Calculated properties

BaCaMg$_{6}$La$_{4}$ [I4/mmm] by HSE06 -> D(E) averaged from about 0.4 eV below to about 0.4 eV above E$_{F}$ 0.791 states/eV per atom, Voigt–Reuss–Hill shear modulus 18.22 GPa, Hill-averaged Young's modulus 45.05 GPa, maximum phonon frequency at Γ (simulation cell) 199.8 cm^-1, BaMg$_{3}$La$_{2}$–CaMg$_{3}$La$_{2}$ mixing energy (P4/mmm endmembers as reference) 2.757 meV per atom, Poisson's ratio (Voigt–Reuss–Hill average) 0.236
YAu$_{2}$In [I4/mmm] by r2SCAN+rVV10 -> D(E) averaged from about 0.4 eV below to about 0.4 eV above E$_{F}$ 0.382 states/eV per atom
TiN [P6$_{3}$/mmc] by HSE06 -> D(E) averaged from about 0.4 eV below to about 0.4 eV above E$_{F}$ 0.252 states/eV per atom
BaCu$_{2}$ [Cmmm] by HSEsol -> D(E) averaged from about 0.4 eV below to about 0.4 eV above E$_{F}$ 0.361 states/eV per atom